With rev-vdW-DF2, we obtain for a 5-layer stack of WS2 in AbA BcB AbA BcB CbC stacking (sites lettered from the bottom, anions in capitals) (remark: not checked against measurements) a ⟨φ⟩_2 − ⟨φ⟩_1 (layer averages of the electrostatic potential at the atoms, numbered from the lowest layer) of -51.4 mV, a ⟨φ⟩_3 − ⟨φ⟩_2 (layer averages of the electrostatic potential at the atoms, numbered from the lowest layer) of 60.0 mV, a ⟨φ⟩_4 − ⟨φ⟩_3 (layer averages of the electrostatic potential at the atoms, numbered from the lowest layer) of -60.9 mV and a ⟨φ⟩_5 − ⟨φ⟩_4 (layer averages of the electrostatic potential at the atoms, numbered from the lowest layer) of -8.9 mV.